DFT results

With HSE06, we obtain for BaSr3IrS6 [R-3c] a calculated VBM–CBM gap of 0.00 eV.